Computed values

1. slab model of the monoclinic HfO2 (-111) surface (P21/c, free-standing, 6 cation layers), bare, doped with 2 N for O and 1 O vacancy per 44 Å² cell, dopants in the second cation layer: LDA on r2SCAN+rVV10 geometries (remark: not checked against measurements; includes a move of the O vacancy to the surface) nitrogen incorporation energy with uptake of NH3 and release of H2O 2.743 eV per N, doping-induced change in the vacuum level difference (dopant-side surface minus opposite surface) -0.50 eV
2. a free-standing (101) film of 6 cation layers cut from tetragonal (P42/nmc) ZrO2, indexed on a 3.6 × 3.6 × 5.2 Å cell, bare, doped with 1 N for O and 1 F for O per 45 Å² cell, dopants in the outermost cation layer: r2SCAN on r2SCAN+rVV10 geometries (remark: not checked against measurements) solution energy of N taking up HF and NH3 and giving off H2O 0.977 eV per N, doping-induced change in the vacuum level difference (dopant-side surface minus opposite surface) -0.24 eV